double perovskite Sr2InSbO6 by r²SCAN shifted to the HSE06 gap -> E_onset (direct absorption, α = 1/μm) 4.09 eV, calculated E_onset − Eg 0.53 eV, E_onset (direct absorption, α = 10/μm) 4.51 eV, direct optical absorption coefficient α at λ = 589 nm 0.00 per μm, η_max of an ideal 0.5 μm thick solar cell (direct transitions only) 0.0 %
LaBiF6 (Amm2) by r²SCAN shifted to the HSE06 gap -> E_onset (direct absorption, α = 1/μm) 6.70 eV, calculated E_onset − Eg 0.13 eV, E_onset (direct absorption, α = 10/μm) 7.23 eV, direct optical absorption coefficient α at λ = 589 nm 0.00 per μm, η_max of an ideal 0.5 μm thick solar cell (direct transitions only) 0.0 %
Ba5Sc6O14 (Cmc2_1) by r²SCAN shifted to the HSE06 gap -> E_onset (direct absorption, α = 1/μm) 5.31 eV, calculated E_onset − Eg 0.24 eV, E_onset (direct absorption, α = 10/μm) 6.24 eV, direct optical absorption coefficient α at λ = 589 nm 0.00 per μm, η_max of an ideal 0.5 μm thick solar cell (direct transitions only) 0.0 %
K3NaTl4Br8 (R-3m) by r²SCAN+rVV10 shifted to the HSE06 gap -> E_onset (direct absorption, α = 1/μm) 4.13 eV, calculated E_onset − Eg 0.17 eV, E_onset (direct absorption, α = 10/μm) 4.82 eV, direct optical absorption coefficient α at λ = 589 nm 0.00 per μm, η_max of an ideal 0.5 μm thick solar cell (direct transitions only) 0.0 %
EuAl2Se4 (Cccm) by r²SCAN+rVV10 shifted to the HSE06 gap -> E_onset (direct absorption, α = 1/μm) 3.21 eV, calculated E_onset − Eg 0.12 eV, E_onset (direct absorption, α = 10/μm) 6.19 eV, direct optical absorption coefficient α at λ = 589 nm 0.00 per μm, η_max of an ideal 0.5 μm thick solar cell (direct transitions only) 2.6 %
Nd2H2I3Br (P3m1) by r²SCAN+rVV10 shifted to the HSE06 gap (remark: 4f levels left out) -> E_onset (direct absorption, α = 1/μm) 4.03 eV, calculated E_onset − Eg 0.20 eV, E_onset (direct absorption, α = 10/μm) 4.13 eV, direct optical absorption coefficient α at λ = 589 nm 0.00 per μm, η_max of an ideal 0.5 μm thick solar cell (direct transitions only) 0.0 %
Rb2KIrF6 (C2/m) by r²SCAN shifted to the HSE06 gap + SOC -> E_onset (direct absorption, α = 1/μm) 8.14 eV, calculated E_onset − Eg 3.68 eV, E_onset (direct absorption, α = 10/μm) 9.12 eV, direct optical absorption coefficient α at λ = 589 nm 0.00 per μm, η_max of an ideal 0.5 μm thick solar cell (direct transitions only) 0.0 %
Cu2ZnB2O6 (P2_1/c) by r²SCAN shifted to the HSE06 gap -> E_onset (direct absorption, α = 1/μm) 4.05 eV, calculated E_onset − Eg 0.07 eV, E_onset (direct absorption, α = 10/μm) 4.11 eV, direct optical absorption coefficient α at λ = 589 nm 0.00 per μm, η_max of an ideal 0.5 μm thick solar cell (direct transitions only) 0.0 %
Tl2BrF3 (C2/m) by r²SCAN+rVV10 shifted to the HSE06 gap -> E_onset (direct absorption, α = 1/μm) 2.84 eV, calculated E_onset − Eg 0.16 eV, E_onset (direct absorption, α = 10/μm) 3.56 eV, direct optical absorption coefficient α at λ = 589 nm 0.00 per μm, η_max of an ideal 0.5 μm thick solar cell (direct transitions only) 6.0 %
calcium metavanadate (C2/m) by r²SCAN shifted to the HSE06 gap -> E_onset (direct absorption, α = 1/μm) 4.24 eV, calculated E_onset − Eg 0.12 eV, E_onset (direct absorption, α = 10/μm) 4.36 eV, direct optical absorption coefficient α at λ = 589 nm 0.00 per μm, η_max of an ideal 0.5 μm thick solar cell (direct transitions only) 0.0 %
CdSeF6 (R-3) by r²SCAN shifted to the HSE06 gap -> E_onset (direct absorption, α = 1/μm) 5.28 eV, calculated E_onset − Eg 0.46 eV, E_onset (direct absorption, α = 10/μm) 5.31 eV, direct optical absorption coefficient α at λ = 589 nm 0.00 per μm, η_max of an ideal 0.5 μm thick solar cell (direct transitions only) 0.0 %
Rb2NaUCl6 (P2_1/c) by r²SCAN+U shifted to the HSE06 gap -> E_onset (direct absorption, α = 1/μm) 3.20 eV, calculated E_onset − Eg 0.04 eV, E_onset (direct absorption, α = 10/μm) 3.35 eV, direct optical absorption coefficient α at λ = 589 nm 0.00 per μm, η_max of an ideal 0.5 μm thick solar cell (direct transitions only) 2.2 %
TlAgBaF6 (P312) by r²SCAN shifted to the HSE06 gap -> E_onset (direct absorption, α = 1/μm) 3.75 eV, calculated E_onset − Eg 0.46 eV, E_onset (direct absorption, α = 10/μm) 6.60 eV, direct optical absorption coefficient α at λ = 589 nm 0.00 per μm, η_max of an ideal 0.5 μm thick solar cell (direct transitions only) 0.8 %
LiReO4 (P-1) by r²SCAN shifted to the HSE06 gap -> E_onset (direct absorption, α = 1/μm) 5.76 eV, calculated E_onset − Eg 0.02 eV, E_onset (direct absorption, α = 10/μm) 5.84 eV, direct optical absorption coefficient α at λ = 589 nm 0.00 per μm, η_max of an ideal 0.5 μm thick solar cell (direct transitions only) 0.0 %
CsKReF6 (P-31c) by r²SCAN shifted to the HSE06 gap -> E_onset (direct absorption, α = 1/μm) 7.19 eV, calculated E_onset − Eg 2.96 eV, E_onset (direct absorption, α = 10/μm) 8.22 eV, direct optical absorption coefficient α at λ = 589 nm 0.00 per μm, η_max of an ideal 0.5 μm thick solar cell (direct transitions only) 0.0 %
RbLaGe2Cl8 (P-1) by r²SCAN+rVV10 shifted to the HSE06 gap -> E_onset (direct absorption, α = 1/μm) 4.59 eV, calculated E_onset − Eg 0.13 eV, E_onset (direct absorption, α = 10/μm) 4.69 eV, direct optical absorption coefficient α at λ = 589 nm 0.00 per μm, η_max of an ideal 0.5 μm thick solar cell (direct transitions only) 0.0 %
RbGdP4O12 (P21/c) by r²SCAN shifted to the HSE06 gap -> E_onset (direct absorption, α = 1/μm) 7.51 eV, calculated E_onset − Eg 0.01 eV, E_onset (direct absorption, α = 10/μm) 9.26 eV, direct optical absorption coefficient α at λ = 589 nm 0.00 per μm, η_max of an ideal 0.5 μm thick solar cell (direct transitions only) 0.0 %
dilithium imide (Pnma) by r²SCAN shifted to the HSE06 gap -> E_onset (direct absorption, α = 1/μm) 3.79 eV, calculated E_onset − Eg 0.04 eV, E_onset (direct absorption, α = 10/μm) 5.35 eV, direct optical absorption coefficient α at λ = 589 nm 0.00 per μm, η_max of an ideal 0.5 μm thick solar cell (direct transitions only) 0.3 %
Fr2AsCl5 (I4mm) by r²SCAN+rVV10 shifted to the HSE06 gap -> E_onset (direct absorption, α = 1/μm) 4.32 eV, calculated E_onset − Eg 0.24 eV, E_onset (direct absorption, α = 10/μm) 4.36 eV, direct optical absorption coefficient α at λ = 589 nm 0.00 per μm, η_max of an ideal 0.5 μm thick solar cell (direct transitions only) 0.0 %
C13H16N2S (P-1) by r²SCAN+rVV10 shifted to the HSE06 gap -> E_onset (direct absorption, α = 1/μm) 4.37 eV, calculated E_onset − Eg 0.07 eV, E_onset (direct absorption, α = 10/μm) 4.43 eV, direct optical absorption coefficient α at λ = 589 nm 0.00 per μm, η_max of an ideal 0.5 μm thick solar cell (direct transitions only) 0.0 %
CsTlB2Cl8 (R-3) by r²SCAN+rVV10 shifted to the HSE06 gap -> E_onset (direct absorption, α = 1/μm) 5.97 eV, calculated E_onset − Eg 0.02 eV, E_onset (direct absorption, α = 10/μm) 6.23 eV, direct optical absorption coefficient α at λ = 589 nm 0.00 per μm, η_max of an ideal 0.5 μm thick solar cell (direct transitions only) 0.0 %
C15H9N3O2 (P-1) by r²SCAN+rVV10 shifted to the HSE06 gap -> E_onset (direct absorption, α = 1/μm) 3.38 eV, calculated E_onset − Eg 0.04 eV, E_onset (direct absorption, α = 10/μm) 3.39 eV, direct optical absorption coefficient α at λ = 589 nm 0.00 per μm, η_max of an ideal 0.5 μm thick solar cell (direct transitions only) 1.8 %
Fe2V3Sb(PO4)6 (P1) by r²SCAN+U shifted to the HSE06 gap -> E_onset (direct absorption, α = 1/μm) 3.25 eV, calculated E_onset − Eg 0.21 eV, E_onset (direct absorption, α = 10/μm) 5.38 eV, direct optical absorption coefficient α at λ = 589 nm 0.00 per μm, η_max of an ideal 0.5 μm thick solar cell (direct transitions only) 1.6 %
K2PbHgI4 (C2/m) by r²SCAN+rVV10 shifted to the HSE06 gap -> E_onset (direct absorption, α = 1/μm) 3.29 eV, calculated E_onset − Eg 0.23 eV, E_onset (direct absorption, α = 10/μm) 3.94 eV, direct optical absorption coefficient α at λ = 589 nm 0.00 per μm, η_max of an ideal 0.5 μm thick solar cell (direct transitions only) 2.5 %